Calculated properties

Q: What does r²SCAN+rVV10 give for the (20-3) surface plane of monoclinic Tl3CdCl5 (thallium cadmium chloride) (space group C2/m)?
A: The surface formation energy is 0.2 J/m².

Q: What does r²SCAN+rVV10 give for the (001) surface plane of triclinic CsC8Te (space group P-1)?
A: The surface formation energy is 0.2 J/m².

Q: What does r²SCAN give for the (100) surface plane of tetragonal MgHf3N4 (magnesium hafnium nitride) (space group I4/mmm)?
A: The surface formation energy is 1.6 J/m².

Task: estimate the r²SCAN result for the (0001) surface plane of trigonal InZr2CS2 (space group P-3m1).
Answer: surface formation energy 0.1 J/m²

Q: What does r²SCAN give for the (111) surface plane of monoclinic B6AsP5 (space group C2)?
A: The surface formation energy is 2.0 J/m².

Q: What does r²SCAN give for the (001) surface plane of monoclinic ZnPSe2S (space group C2/m)?
A: The surface formation energy is 0.0 J/m².

Task: estimate the r²SCAN+rVV10 result for the (10-10) surface plane of wurtzite LiBr.
Answer: surface formation energy 0.3 J/m²

Task: estimate the r²SCAN result for the (112) surface plane of triclinic ordered Hf0.25Zr0.75O2 (space group P-1).
Answer: surface formation energy 1.2 J/m²

Task: estimate the r²SCAN result for the (001) surface plane of orthorhombic intermetallic Ti7Al13 (space group Pmmm).
Answer: surface formation energy 1.7 J/m²

Task: estimate the r²SCAN+rVV10 result for the (311) surface plane of cubic MoN2 (molybdenum nitride) (space group Fd-3m).
Answer: surface formation energy 0.8 J/m²

Task: estimate the r²SCAN result for the (021) surface plane of orthorhombic K2Hf2Se5 (potassium hafnium selenide) (space group Cmc2_1).
Answer: surface formation energy 0.3 J/m²

Q: What does r²SCAN give for the (001) surface plane of monoclinic Ti2Mo2N5 (titanium molybdenum nitride) (space group C2/m)?
A: The surface formation energy is 1.5 J/m².

Q: What does r²SCAN+rVV10 give for the (10-15) surface plane of hexagonal WTeSe (space group P6_3mc) (remark: may be polar)?
A: The surface formation energy is 0.8 J/m².

Q: What does r²SCAN give for the (0001) surface plane of hexagonal intermetallic Sr3Ca3RhPd2 (space group P-6)?
A: The surface formation energy is 0.6 J/m².

Task: estimate the r²SCAN result for the (11-23) surface plane of hexagonal BaMg3Sb3 (barium magnesium antimonide) (space group P6_3/mmc) (remark: perhaps lowered by a distortion).
Answer: surface formation energy 0.3 J/m²

Task: estimate the r²SCAN result for the (110) surface plane of cubic ordered RuGa0.5Al0.5 (space group Fm-3m).
Answer: surface formation energy 2.2 J/m²